Simulation summary

crystal & space group & theory & result \\
\hline
Cd1 O4 Tc1 & C2/c & r2SCAN shifted to the HSE06 gap & long-wavelength index of refraction 2.46; ε∞ 6.06; refractive index n (λ = 589 nm) 2.94; birefringence in the long-wavelength limit 0.132; optical anisotropy Δn (589 nm) 0.383; direct optical absorption onset E_onset at 1 μm⁻¹ 2.01 eV \\
C16H20S2 & C2221 & r2SCAN+rVV10 shifted to the HSE06 gap & long-wavelength index of refraction 1.79; ε∞ 3.19; refractive index n (λ = 589 nm) 1.82; birefringence in the long-wavelength limit 0.090; optical anisotropy Δn (589 nm) 0.099; νd 25 \\
Mn(SO4)2·2H2O & P-1 & r2SCAN+U+rVV10 shifted to the HSE06 gap & long-wavelength index of refraction 1.88; ε∞ 3.55; refractive index n (λ = 589 nm) 1.98; birefringence in the long-wavelength limit 0.249; optical anisotropy Δn (589 nm) 0.353; νd 9.7 \\
C8H20N6NiS2 & P-1 & r2SCAN+rVV10 shifted to the HSE06 gap & long-wavelength index of refraction 1.75; ε∞ 3.07; refractive index n (λ = 589 nm) 1.78; birefringence in the long-wavelength limit 0.266; optical anisotropy Δn (589 nm) 0.292; νd 34 \\
Li1 Np2 Rb1 Se4 & Cmcm & r2SCAN+rVV10 shifted to the HSE06 gap & long-wavelength index of refraction 2.83; ε∞ 8.02; refractive index n (λ = 589 nm) 2.51; birefringence in the long-wavelength limit 1.134; optical anisotropy Δn (589 nm) 0.388; direct optical absorption onset E_onset at 1 μm⁻¹ 1.03 eV \\
Ba2 F7 La1 & Cm & r2SCAN shifted to the HSE06 gap & long-wavelength index of refraction 1.54; ε∞ 2.38; refractive index n (λ = 589 nm) 1.55; birefringence in the long-wavelength limit 0.007; optical anisotropy Δn (589 nm) 0.008; νd 97 \\
Co1 O24 P6 V5 & P1 & r2SCAN+U shifted to the HSE06 gap & long-wavelength index of refraction 2.20; ε∞ 4.82; refractive index n (λ = 589 nm) 2.08; birefringence in the long-wavelength limit 0.606; optical anisotropy Δn (589 nm) 0.109; direct optical absorption onset E_onset at 1 μm⁻¹ 0.70 eV \\
La1 Ni1 Sb1 & F-43m & r2SCAN shifted to the HSE06 gap & long-wavelength index of refraction 4.06; ε∞ 16.5; refractive index n (λ = 589 nm) 4.32; direct optical absorption onset E_onset at 1 μm⁻¹ 1.46 eV; theoretical absorption threshold measured from the band-gap energy 0.78 eV; direct optical absorption onset E_onset at 10 μm⁻¹ 1.57 eV \\
beta-copper pyrophosphate & - & r2SCAN shifted to the HSE06 gap & long-wavelength index of refraction 1.76; ε∞ 3.08; refractive index n (λ = 589 nm) 1.79; birefringence in the long-wavelength limit 0.190; optical anisotropy Δn (589 nm) 0.219; νd 31 \\
C17H14O & P-1 & r2SCAN+rVV10 shifted to the HSE06 gap & long-wavelength index of refraction 1.86; ε∞ 3.47; refractive index n (λ = 589 nm) 1.96; birefringence in the long-wavelength limit 0.440; optical anisotropy Δn (589 nm) 0.559; direct optical absorption onset E_onset at 1 μm⁻¹ 2.70 eV \\
RbOsF6 & R-3m & r2SCAN shifted to the HSE06 gap & long-wavelength index of refraction 1.57; ε∞ 2.45; refractive index n (λ = 589 nm) 1.58; birefringence in the long-wavelength limit 0.016; optical anisotropy Δn (589 nm) 0.017; νd 41 \\
Ca1 Cd2 F8 K1 & Pmmm & r2SCAN shifted to the HSE06 gap & long-wavelength index of refraction 1.52; ε∞ 2.31; refractive index n (λ = 589 nm) 1.54; birefringence in the long-wavelength limit 0.111; optical anisotropy Δn (589 nm) 0.124; direct optical absorption onset E_onset at 1 μm⁻¹ 2.87 eV \\